Calculated properties

Holes in Sr5Mo2N7 in P-1 was studied in HSE06 with spin–orbit coupling (remark: The holes are so heavy that they may hop rather than move in bands, which the calculation assumes), where its Seebeck coefficient at 300 K (doping 1e+18 per cm³) equals 670 μV/K, its Seebeck coefficient at 300 K (doping 1e+19 per cm³) equals 472 μV/K, its Seebeck coefficient at 300 K (doping 1e+20 per cm³) equals 273 μV/K and its Seebeck coefficient at 300 K (doping 1e+21 per cm³) equals 66 μV/K.